| Compound | Symmetry | Functional | avg. NN distance at the Co site (7 neighbors) [Å] |
|---|---|---|---|
| monoclinic Al1 Co1 La1 | C2/m | r2SCAN | 2.570 |